Computed values

H3NSO3(aq) ⇌ H⁺(aq) + H2NSO3⁻(aq), ligand, in any protonation state: sulfamate by r2SCAN-D4/SMD//B3LYP-D4 with no outer waters and a literature proton hydration energy (remark: the same calculation in ωB97M-V/SMD missed its lab check; the method's mean absolute error on like measurements is 3.4 log units) -> pKa at 25 °C 1.7
[NbO(C3H2O4)(OH)(H2O)2] = [NbO(C3H2O4)(OH)2(H2O)]⁻ + H⁺ in aqueous solution, ligand, in any protonation state: malonate by r2SCAN-D4/SMD//B3LYP-D4 with no outer waters and a literature proton hydration energy (remark: the same calculation in ωB97M-V/SMD missed its lab check; the method's mean absolute error on like measurements is 4.0 log units) -> pKa at 25 °C -1.6
dissociation of [In(C2HO4)(H2O)6]²⁺ into [In(C2O4)(H2O)4]⁺, H⁺ and 2 H2O in water, ligand, in any protonation state: oxalate by PBE0-D3(BJ)/SMD//B3LYP-D4 with 12 explicit outer waters (remark: the same calculation in ωB97M-V/SMD missed its lab check; the method's mean absolute error on like measurements is 2.2 log units) -> pKa at 25 °C -10.3
aqueous acid–base equilibrium C3H5N2⁺ ⇌ H⁺ + C3H4N2, ligand, in any protonation state: pyrazole by r2SCAN-D4/SMD//B3LYP-D4 with 12 explicit outer waters (remark: the method's mean absolute error on like measurements is 2.0 log units; a structure keeps a stray imaginary mode) -> pKa at 25 °C 1.7
loss of H⁺ from [Pd(NH2OH)(H2O)3]²⁺ to form [Pd(NH2OH)(OH)(H2O)2]⁺ in aqueous solution, ligand, in any protonation state: hydroxylamine by ωB97M-V/SMD//B3LYP-D4 with no outer waters and a literature proton hydration energy (remark: this method missed its lab check; the method's mean absolute error on like measurements is 4.1 log units) -> pKa at 25 °C -2.9, standard Gibbs energy of reaction at 25 °C -16.8 kJ/mol
C3H4N2(aq) ⇌ H⁺(aq) + C3H3N2⁻(aq), ligand, in any protonation state: imidazole by LC-ωPBE-D3(BJ)/SMD//B3LYP-D4 with no outer waters and a literature proton hydration energy (remark: the same calculation in ωB97M-V/SMD missed its lab check; the method's mean absolute error on like measurements is 3.8 log units) -> pKa at 25 °C 20.5
C5H11NO2S(aq) ⇌ H⁺(aq) + C5H10NO2S⁻(aq), ligand, in any protonation state: L-methioninate by ωB97M-V/SMD//B3LYP-D4 with no outer waters and a literature proton hydration energy (remark: this method missed its lab check; the method's mean absolute error on like measurements is 3.0 log units) -> pKa at 25 °C 8.8, standard Gibbs energy of reaction at 25 °C 50.4 kJ/mol
ionization of the monoanion [TeO(HO2)(OH)4]⁻ to the dianion [TeO2(HO2)(OH)3]²⁻ and H⁺ in aqueous media, ligand, in any protonation state: peroxide by ωB97M-V/SMD//B3LYP-D4 with 12 explicit outer waters (remark: this method missed its lab check; the method's mean absolute error on like measurements is 1.6 log units) -> pKa at 25 °C 10.0, standard Gibbs energy of reaction at 25 °C 57.3 kJ/mol